DFT results

## reaction Ni(dmap)2(g) + 3 SiH2I2(g) → NiSi2(s) + CH3N(CH3)CH2C(CH3)O(g) + CH3CHCH2(g) + CH3NCH2(g) + SiI2(g) + H2(g) + H2O(g) + 4 HI(g), dmap: 1-dimethylamino-2-propoxide
optB88-vdW//rev-vdW-DF2 results
remark: this method missed its lab check, putting depositions too far uphill
E_elec(products) − E_elec(reactants): 4.49 eV
reaction free energy ΔG(T = 200 °C, pi = 1 bar for each gas): -0.62 eV
reaction free energy ΔG(T = 300 °C, pi = 1 bar for each gas): -1.57 eV
reaction free energy ΔG(T = 400 °C, pi = 1 bar for each gas): -2.52 eV

## reaction 2 WOF4(g) + 3 SiCl4(g) + 6 H2(g) → W(s) + WO2F2(g) + 3 SiF2(g) + 12 HCl(g)
optB88-vdW//rev-vdW-DF2 results
remark: this method missed its lab check, putting depositions too far uphill
E_elec(products) − E_elec(reactants): 10.06 eV
reaction free energy ΔG(T = 200 °C, pi = 1 bar for each gas): 5.72 eV
reaction free energy ΔG(T = 300 °C, pi = 1 bar for each gas): 4.84 eV
reaction free energy ΔG(T = 400 °C, pi = 1 bar for each gas): 3.98 eV

## reaction Ir(CH2CHCHCH2)Cp(g) + 5/8 CH3OH(g) → Ir(s) + 9/4 CH2CHCHCH2(g) + 5/8 CO(g)
RPBE//rev-vdW-DF2 results
remark: this method missed its lab check, putting depositions too far uphill
E_elec(products) − E_elec(reactants): 0.08 eV
reaction free energy ΔG(T = 200 °C, pi = 1 bar for each gas): -1.21 eV
reaction free energy ΔG(T = 300 °C, pi = 1 bar for each gas): -1.45 eV
reaction free energy ΔG(T = 400 °C, pi = 1 bar for each gas): -1.70 eV

## the reaction RhCl(PF3)2(g) + 2 O3(g) → Rh(s) + 2 POF3(g) + 1/2 Cl2(g) + 2 O2(g)
RPBE//rev-vdW-DF2 results
remark: this method missed its lab check, putting depositions too far uphill
E_elec(products) − E_elec(reactants): -7.11 eV
reaction free energy ΔG(T = 200 °C, pi = 1 bar for each gas): -7.91 eV
reaction free energy ΔG(T = 300 °C, pi = 1 bar for each gas): -8.07 eV
reaction free energy ΔG(T = 400 °C, pi = 1 bar for each gas): -8.23 eV

## reaction CoCp(CO)2(g) + 2/3 Si3H8(g) → CoSi2(s) + 5/2 C2H2(g) + 2 CO(g) + 8/3 H2(g)
r2SCAN+rVV10//rev-vdW-DF2 results
remark: this method missed its lab check, putting depositions too far uphill
E_elec(products) − E_elec(reactants): 5.44 eV
reaction free energy ΔG(T = 200 °C, pi = 1 bar for each gas): 1.52 eV
reaction free energy ΔG(T = 300 °C, pi = 1 bar for each gas): 0.80 eV
reaction free energy ΔG(T = 400 °C, pi = 1 bar for each gas): 0.07 eV

## reaction 21/4 RhSi(s) + RhF6(g) → 5/4 Rh5Si3(s) + 3/2 SiF4(g)
optB88-vdW//rev-vdW-DF2 results
remark: this method missed its lab check, putting depositions too far uphill
E_elec(products) − E_elec(reactants): -13.75 eV
reaction free energy ΔG(T = 200 °C, pi = 1 bar for each gas): -14.18 eV
reaction free energy ΔG(T = 300 °C, pi = 1 bar for each gas): -14.28 eV
reaction free energy ΔG(T = 400 °C, pi = 1 bar for each gas): -14.37 eV

## reaction SiH3Cl(g) → 3/4 Si(s) + 1/4 SiCl4(g) + 3/2 H2(g)
optB88-vdW//rev-vdW-DF2 results
remark: not checked against measurements
E_elec(products) − E_elec(reactants): -0.17 eV
reaction free energy ΔG(T = 200 °C, pi = 1 bar for each gas): -0.50 eV
reaction free energy ΔG(T = 300 °C, pi = 1 bar for each gas): -0.56 eV
reaction free energy ΔG(T = 400 °C, pi = 1 bar for each gas): -0.62 eV

## the reaction 2 Co(acac)3(g) + 9 Al(N(CH3)2)3(g) → Co2Al9(s) + 6 CH3CHCH2(g) + 15 CH3NCH2(g) + 6 C2H4(g) + 12 HCN(g) + 12 CO(g) + 57/2 H2(g), acac: acetylacetonate
RPBE//rev-vdW-DF2 results
remark: this method missed its lab check, putting depositions too far uphill
E_elec(products) − E_elec(reactants): 53.78 eV
reaction free energy ΔG(T = 200 °C, pi = 1 bar for each gas): -4.68 eV
reaction free energy ΔG(T = 300 °C, pi = 1 bar for each gas): -14.85 eV
reaction free energy ΔG(T = 400 °C, pi = 1 bar for each gas): -25.04 eV

## reaction Ta(CH3)3Cl2(g) + 3/2 Si2H6(g) → TaSi2(s) + SiCl2(g) + 3 H2(g) + 3 CH4(g)
r2SCAN+rVV10//rev-vdW-DF2 results
remark: this method missed its lab check, putting depositions too far uphill
E_elec(products) − E_elec(reactants): -2.69 eV
reaction free energy ΔG(T = 200 °C, pi = 1 bar for each gas): -4.83 eV
reaction free energy ΔG(T = 300 °C, pi = 1 bar for each gas): -5.28 eV
reaction free energy ΔG(T = 400 °C, pi = 1 bar for each gas): -5.73 eV

## reaction MoO2(acac)2(g) + Zn(C2H5)2(g) → Mo(s) + Zn(g) + CHCCCH(g) + 2 C2H4(g) + 6 CO(g) + 7 H2(g), acac: acetylacetonate
rev-vdW-DF2 results
remark: this method missed its lab check, putting depositions too far uphill
E_elec(products) − E_elec(reactants): 17.16 eV
reaction free energy ΔG(T = 200 °C, pi = 1 bar for each gas): 5.09 eV
reaction free energy ΔG(T = 300 °C, pi = 1 bar for each gas): 3.00 eV
reaction free energy ΔG(T = 400 °C, pi = 1 bar for each gas): 0.90 eV

## the reaction Ru(CH2CHCHCH2)(PhEt)(g) → Ru(s) + 8 C(s) + 4 CH4(g), PhEt: ethylbenzene
optB88-vdW//rev-vdW-DF2 results
remark: this method missed its lab check, putting depositions too far uphill
E_elec(products) − E_elec(reactants): -5.32 eV
reaction free energy ΔG(T = 200 °C, pi = 1 bar for each gas): -7.23 eV
reaction free energy ΔG(T = 300 °C, pi = 1 bar for each gas): -7.58 eV
reaction free energy ΔG(T = 400 °C, pi = 1 bar for each gas): -7.91 eV

## reaction Ti(N(CH3)2)4(g) + 1/2 [AlCl3]2(g) + 3/2 H2(g) → TiAl(s) + 2 HN(CH3)2(g) + 2 CH3NCH2(g) + 3 HCl(g)
RPBE//rev-vdW-DF2 results
remark: this method missed its lab check, putting depositions too far uphill
E_elec(products) − E_elec(reactants): 5.84 eV
reaction free energy ΔG(T = 200 °C, pi = 1 bar for each gas): 2.84 eV
reaction free energy ΔG(T = 300 °C, pi = 1 bar for each gas): 2.25 eV
reaction free energy ΔG(T = 400 °C, pi = 1 bar for each gas): 1.67 eV

## reaction Mo(N(CH3)2)4(g) + 4 SiH2I2(g) → MoSi2(s) + 2 SiI4(g) + 4 CH3NCH2(g) + 6 H2(g)
RPBE//rev-vdW-DF2 results
remark: this method missed its lab check, putting depositions too far uphill
E_elec(products) − E_elec(reactants): 1.20 eV
reaction free energy ΔG(T = 200 °C, pi = 1 bar for each gas): -3.64 eV
reaction free energy ΔG(T = 300 °C, pi = 1 bar for each gas): -4.48 eV
reaction free energy ΔG(T = 400 °C, pi = 1 bar for each gas): -5.34 eV

## reaction RuH2(PF3)4(g) + 4 O3(g) → Ru(s) + 4 POF3(g) + H2(g) + 4 O2(g)
rev-vdW-DF2 results
remark: this method missed its lab check, putting depositions too far uphill
E_elec(products) − E_elec(reactants): -14.20 eV
reaction free energy ΔG(T = 200 °C, pi = 1 bar for each gas): -16.72 eV
reaction free energy ΔG(T = 300 °C, pi = 1 bar for each gas): -17.24 eV
reaction free energy ΔG(T = 400 °C, pi = 1 bar for each gas): -17.74 eV

## reaction 3 Ni2Si(s) + Ni(PF3)4(g) → 1/3 Ni5P4(s) + 8/3 Ni2P(s) + 3 SiF4(g)
RPBE//rev-vdW-DF2 results
remark: this method missed its lab check, putting depositions too far uphill
E_elec(products) − E_elec(reactants): -8.03 eV
reaction free energy ΔG(T = 200 °C, pi = 1 bar for each gas): -9.39 eV
reaction free energy ΔG(T = 300 °C, pi = 1 bar for each gas): -9.64 eV
reaction free energy ΔG(T = 400 °C, pi = 1 bar for each gas): -9.89 eV

## reaction Ni(CH2CHCH2)2(g) + SiH3N(CH3)2(g) → NiSi(s) + 2 CH3CHCH2(g) + HN(CH3)2(g)
r2SCAN+rVV10//rev-vdW-DF2 results
remark: this method missed its lab check, putting depositions too far uphill
E_elec(products) − E_elec(reactants): -2.62 eV
reaction free energy ΔG(T = 200 °C, pi = 1 bar for each gas): -3.16 eV
reaction free energy ΔG(T = 300 °C, pi = 1 bar for each gas): -3.32 eV
reaction free energy ΔG(T = 400 °C, pi = 1 bar for each gas): -3.47 eV

## the reaction 31/2 [NiCl2]2(g) + 7 H2(g) + 12 SiH4(g) → Ni31Si12(s) + 62 HCl(g)
rev-vdW-DF2 results
remark: this method missed its lab check, putting depositions too far uphill
E_elec(products) − E_elec(reactants): -50.74 eV
reaction free energy ΔG(T = 200 °C, pi = 1 bar for each gas): -62.74 eV
reaction free energy ΔG(T = 300 °C, pi = 1 bar for each gas): -65.15 eV
reaction free energy ΔG(T = 400 °C, pi = 1 bar for each gas): -67.60 eV

## the reaction Cu(P(CH3)3)(acac)(g) + 3 Al(C2H5)3(g) → CuAl2(s) + Al(C2H5)2(acac)(g) + P(CH3)3(g) + 7 C2H4(g) + 7/2 H2(g), acac: acetylacetonate
optB88-vdW//rev-vdW-DF2 results
remark: this method missed its lab check, putting depositions too far uphill
E_elec(products) − E_elec(reactants): 3.47 eV
reaction free energy ΔG(T = 200 °C, pi = 1 bar for each gas): -2.55 eV
reaction free energy ΔG(T = 300 °C, pi = 1 bar for each gas): -3.60 eV
reaction free energy ΔG(T = 400 °C, pi = 1 bar for each gas): -4.63 eV

## reaction Ni(Me-amd)2(g) + 5 AlH3(N(CH3)3)(g) → NiAl3(s) + 2 AlH2(Me-amd)(g) + 5 N(CH3)3(g) + 11/2 H2(g), Me-amd: N,N'-dimethylacetamidinate
RPBE//rev-vdW-DF2 results
remark: this method missed its lab check, putting depositions too far uphill
E_elec(products) − E_elec(reactants): -4.74 eV
reaction free energy ΔG(T = 200 °C, pi = 1 bar for each gas): -8.96 eV
reaction free energy ΔG(T = 300 °C, pi = 1 bar for each gas): -9.77 eV
reaction free energy ΔG(T = 400 °C, pi = 1 bar for each gas): -10.59 eV

## reaction 3 MoCl4(g) + 1/2 Si2Cl6(g) + 15/2 H2(g) → Mo3Si(s) + 15 HCl(g)
optB88-vdW//rev-vdW-DF2 results
remark: this method missed its lab check, putting depositions too far uphill
E_elec(products) − E_elec(reactants): 3.66 eV
reaction free energy ΔG(T = 200 °C, pi = 1 bar for each gas): 1.24 eV
reaction free energy ΔG(T = 300 °C, pi = 1 bar for each gas): 0.72 eV
reaction free energy ΔG(T = 400 °C, pi = 1 bar for each gas): 0.22 eV

## the reaction 3 Ir(CH2CHCH2)3(g) + 5/3 Si3H8(g) → Ir3Si5(s) + 9 CH3CHCH2(g) + 13/6 H2(g)
RPBE//rev-vdW-DF2 results
remark: this method missed its lab check, putting depositions too far uphill
E_elec(products) − E_elec(reactants): -13.09 eV
reaction free energy ΔG(T = 200 °C, pi = 1 bar for each gas): -17.47 eV
reaction free energy ΔG(T = 300 °C, pi = 1 bar for each gas): -18.45 eV
reaction free energy ΔG(T = 400 °C, pi = 1 bar for each gas): -19.42 eV

## reaction Ti(N(CH3)2)2Cl2(g) + 3 SiH2I2(g) → TiSi2(s) + 2 CH3NCH2(g) + SiCl2(g) + 4 H2(g) + 6 I(g)
RPBE//rev-vdW-DF2 results
remark: this method missed its lab check, putting depositions too far uphill
E_elec(products) − E_elec(reactants): 13.83 eV
reaction free energy ΔG(T = 200 °C, pi = 1 bar for each gas): 8.58 eV
reaction free energy ΔG(T = 300 °C, pi = 1 bar for each gas): 7.58 eV
reaction free energy ΔG(T = 400 °C, pi = 1 bar for each gas): 6.58 eV

## the reaction 10/3 RuAl(s) + Ru(CO)5(g) → 5/3 Al2O3(s) + 13/3 Ru(s) + 5 C(s)
optB88-vdW//rev-vdW-DF2 results
remark: this method missed its lab check, putting depositions too far uphill
E_elec(products) − E_elec(reactants): -16.55 eV
reaction free energy ΔG(T = 200 °C, pi = 1 bar for each gas): -14.39 eV
reaction free energy ΔG(T = 300 °C, pi = 1 bar for each gas): -13.96 eV
reaction free energy ΔG(T = 400 °C, pi = 1 bar for each gas): -13.52 eV

## reaction 8 Al(CH3CH(CH2)CH3)3(g) + TaCl5(g) → Al3Ta(s) + 5 Al(CH3CH(CH2)CH3)2Cl(g) + 14 CH3C(CH2)CH3(g) + 7 H2(g)
optB88-vdW//rev-vdW-DF2 results
remark: this method missed its lab check, putting depositions too far uphill
E_elec(products) − E_elec(reactants): 7.02 eV
reaction free energy ΔG(T = 200 °C, pi = 1 bar for each gas): -7.12 eV
reaction free energy ΔG(T = 300 °C, pi = 1 bar for each gas): -9.65 eV
reaction free energy ΔG(T = 400 °C, pi = 1 bar for each gas): -12.18 eV